DFT results

Crystal; Symmetry; Functional; Remark; Result
δ-TaNi₃; -; DFT-r2SCAN; -; density of states at the Fermi energy 0.59 per eV per atom
La₂NiPaS₅; Cmc2₁; DFT-r2SCAN; -; worst-axis resistivity scaling figure of merit ρ0 × λ 607 ×10⁻¹⁶ Ω m²
Rb2HgSe2; Ibam; r²SCAN+rVV10 shifted to the HSE06 gap; -; "index of refraction for a-polarized light (589 nm) 2.40; refractive index at 589 nm for light polarized along b 2.42; n (E ∥ c, λ = 589 nm) 2.55"
LaYAgZn; P4mm; DFT-r2SCAN; -; "shear modulus G 26.0 GPa; modulus of elasticity 68.2 GPa; Poisson's ratio (μ) 0.31; crystal density 6.64 g cm⁻³; modulus of hydrostatic compression 59.6 GPa; universal elastic anisotropy index 0.46"
Rb3K2NpO6; C2/m; DFT-r2SCAN; -; "hole effective mass at 11° from [101] 3.8 m0; mh* along b 8.0 m0; hole effective mass at 11° from [101̄] 8.4 m0"
Mg₄ZnGa; R3̄m; DFT-r2SCAN; -; formation energy 0.0 eV/atom
HoInSnCl6; P312; r²SCAN+rVV10 shifted to the HSE06 gap; 4f levels left out; "direct absorption onset at α = 1 μm⁻¹ 4.10 eV; theoretical absorption onset relative to the band gap 0.05 eV; direct absorption onset at α = 10 μm⁻¹ 4.51 eV; linear absorption coefficient (direct transitions, 589 nm) 0.00 per μm; photovoltaic efficiency limit of a 0.5 μm film from direct optical transitions 0.0 %"
La₂NbIr₄Si₃; P4̄m2; DFT-r2SCAN; -; magnetic moment 0.0 μB per atom
K3Ce3US8; R-3m; r²SCAN+rVV10; -; "average Bader charge of K 0.82 e; average Bader charge of Ce 1.89 e; average Bader charge of U 2.12 e; average Bader charge of S -1.28 e"
Zr₃Co₂RuGa₃; P6̄2m; DFT-r2SCAN; -; "single-crystal elastic constant C11 248 GPa; single-crystal elastic constant C12 117 GPa; single-crystal elastic constant C13 108 GPa; single-crystal elastic constant C33 204 GPa; single-crystal elastic constant C44 79.2 GPa"
Na2SrInF8; Pmmm; DFT-HSE06; -; theoretical Eg 0.0 eV
C₄H₁₄N₂O₇S₂Zn; P1̄; r²SCAN+rVV10; -; energy separation between the two highest valence bands 0.00 eV
Sr₂LuUO₆; Fm3̄m; r²SCAN+U; -; atomic volume 16 Å³ per atom
C20H14N2O8; P-1; r²SCAN+rVV10; -; "distance to the convex hull 295 meV atom⁻¹; cohesive energy per atom 5.27 eV/atom; crystal density 1.67 g cm⁻³"
CrNbSe4S; P21/m; r²SCAN+rVV10; -; "saturation magnetization 0.23 T; spin polarization at EF 29 %"
Ti₄GaSi; P4/mcc; DFT-r2SCAN; -; "absorption cross section per unit volume of a small sphere in water from 400 to 700 nm 16 μm²/μm³; absorption cross section per unit volume of a small sphere in water from 700 to 1350 nm 5.4 μm²/μm³"
TlSrAlF6; Imma; DFT-r2SCAN; -; "n(F 2p) per atom summed over filled states 5.7; F 2p-band center vs. VBM (occupied states) -2.55 eV"
Ba₂IrN₂; I4/mmm; DFT-HSE06; -; largest sphere-integrated Ir moment magnitude 0.29 μB
Cu₄Au₃Ga₂; C2/m; DFT-r2SCAN; -; "Cu 3d partial density of states at the Fermi level per eV per Cu atom 0.089; Au 5d partial density of states at the Fermi level per eV per Au atom 0.082; Ga 4s partial density of states at the Fermi level per eV per Ga atom 0.095; Ga 4p partial density of states at the Fermi level per eV per Ga atom 0.37"
BaAg₂Br₄; I4̄2d; r²SCAN+rVV10; -; "shortest Ag–Br bond length 2.72 Å; shortest Ba–Br bond length 3.20 Å"
TlCuScSe₃; P2₁/m; r²SCAN+rVV10; -; "zz component of the Tl electric-field-gradient tensor in its principal axis system -3.89 ×10²¹ V/m²; η of the EFG at Tl 0.85; zz component of the Cu electric-field-gradient tensor in its principal axis system -3.84 ×10²¹ V/m²; η of the EFG at Cu 0.71; absolute value of eQV_zz/h at the copper nucleus 20.4 MHz; highest pure quadrupole resonance frequency of copper 11.1 MHz"
GdFe₄P₁₂; Im3̄; DFT-r2SCAN; -; "imaginary part of the interband dielectric function at 0.5 eV 14; imaginary part of the interband dielectric function at 0.75 eV 5.4; imaginary part of the interband dielectric function at 1 eV 3.2; imaginary part of the interband dielectric function at 1.25 eV 1.7; imaginary part of the interband dielectric function at 1.5 eV 6.5; imaginary part of the interband dielectric function at 2 eV 11"
C8H7N3S2; P212121; r²SCAN+rVV10; -; "m*_DOS (electrons) 5.2 m0; effective density of states in the conduction band at room temperature 3e+20 cm⁻³; E_CB2 − E_CB1 0.00 eV; hole effective mass mh* 4.2 m0; hole DOS effective mass 5.9 m0; valence-band effective DOS at room temperature 3.6e+20 cm⁻³"
La₃PtSn₃; C2/m; DFT-r2SCAN; -; formation energy -1.0 eV/atom